DFT results

Calculations on Ta2CrIr (P4/mmm) ((001) in-plane biaxial strain of -2.4%) with r2SCAN meta-GGA yield a strain normal to the (001) plane of 3.093 %.
With r2SCAN meta-GGA, we obtain for LiYS2 (I41/amd) ((001) in-plane biaxial strain of +1.6%) a strain normal to the (001) plane of -1.211 %.
Calculations on ordered Sc0.5Al0.5N (P-4m2) ((001) in-plane biaxial strain of -2%) with r2SCAN meta-GGA yield a strain normal to the (001) plane of 2.300 %.
With r2SCAN meta-GGA, we obtain for K2TeBr4I2 (I4/m) ((001) in-plane biaxial strain of +3%) a strain normal to the (001) plane of -2.526 %.
Calculations on MgCoGe (P4/nmm) ((001) in-plane biaxial strain of +1.5%) with r2SCAN meta-GGA yield a strain normal to the (001) plane of -1.227 %.
With GGA-PBEsol, we obtain for Co4Al3Ge (P4/mmm) ((001) in-plane biaxial strain of -1%) a strain normal to the (001) plane of 1.125 %.
With r2SCAN meta-GGA, we obtain for Sn3Si7 (I-4m2) (-0.5% biaxial strain in the (001) plane) a strain normal to the (001) plane of 0.409 %.
With r2SCAN meta-GGA, we obtain for ZrS (P4/nmm) ((001) in-plane biaxial strain of -1%) a strain normal to the (001) plane of 1.106 %.
Calculations on ordered YSc0.5In0.5N2 (P4mm) ((001) in-plane biaxial strain of -2%) with r2SCAN meta-GGA yield a strain normal to the (001) plane of 1.797 %.
Calculations on ordered Ge0.5Si0.5C (P-4m2) ((001) in-plane biaxial strain of -1.2%) with r2SCAN meta-GGA yield a strain normal to the (001) plane of 0.791 %.
With r2SCAN meta-GGA, we obtain for In2AlN3 (I-4m2) (+0.75% biaxial strain in the (001) plane) a strain normal to the (001) plane of -0.952 %.
Calculations on BeHg4Se5 (I-4) (+1% biaxial strain in the (001) plane) with r2SCAN meta-GGA yield a strain normal to the (001) plane of -1.348 %.
Calculations on MgTl2SiSe4 (I-42m) (+1% biaxial strain in the (001) plane) with HSE06 hybrid DFT yield a strain normal to the (001) plane of -0.325 %.
With r2SCAN meta-GGA, we obtain for La2BiO2 (I4/mmm) ((001) in-plane biaxial strain of -0.8%) a strain normal to the (001) plane of 0.619 %.
Calculations on Cr2Mn3Al (P4/mmm) ((001) in-plane biaxial strain of +3%) with r2SCAN meta-GGA yield a strain normal to the (001) plane of -1.768 %.
With r2SCAN meta-GGA, we obtain for Cs2ZnF5 (P4/mmm) ((001) in-plane biaxial strain of -1%) a strain normal to the (001) plane of 0.751 %.
Calculations on TaNi (P4/nmm) ((001) in-plane biaxial strain of +0.75%) with r2SCAN meta-GGA yield a strain normal to the (001) plane of -0.760 %.
With HSE06 hybrid DFT, we obtain for CsLiMnTe2 (I-4m2) ((001) in-plane biaxial strain of -0.8%) (remark: not the ground state) a strain normal to the (001) plane of 0.625 %.
With r2SCAN meta-GGA, we obtain for SrRuP (P4/nmm) ((001) in-plane biaxial strain of -0.8%) a strain normal to the (001) plane of 0.643 %.
With r2SCAN meta-GGA, we obtain for Al2Se5 (I4/m) ((001) in-plane biaxial strain of +0.5%) a strain normal to the (001) plane of -0.148 %.
With r2SCAN meta-GGA, we obtain for K2AgSbO4 (I-4) (+2% biaxial strain in the (001) plane) a strain normal to the (001) plane of -2.229 %.
With r2SCAN meta-GGA, we obtain for ordered BeS0.5Te0.5 (I-42d) ((001) in-plane biaxial strain of +1.2%) a strain normal to the (001) plane of -0.940 %.
With r2SCAN meta-GGA, we obtain for SrNi2Si2 (I4/mmm) ((001) in-plane biaxial strain of -3.6%) a strain normal to the (001) plane of 5.236 %.
With r2SCAN meta-GGA, we obtain for Sc3ZrCu2 (P4/mmm) ((001) in-plane biaxial strain of +2.4%) a strain normal to the (001) plane of -2.165 %.